| Crystal | Space group | Theory | Enthalpy of formation [eV/atom] |
|---|---|---|---|
| Cd2Hg2S5Zn | Cm | HSE06 | -0.6 |